First-principles data

Formula, System, Method, Average bond distance between Ca and the ligand's carbonyl O [angstrom], Average calcium–hydroxide bond distance [angstrom], Mean bond length ⟨Ca–Ow⟩ [angstrom], Number of hydrogen bonds donated to outer-sphere water molecules, Number of H-bonds accepted by the solute from the outer waters
aqueous [Ca(C5H7O2)(OH)(H2O)3], "octahedral, singlet, ligand bound by 2 carbonyl O; ligand, in any protonation state: acetylacetonate", B3LYP-D4/C-PCM with 12 explicit outer waters, 2.325, 2.282, 2.429, 6, 6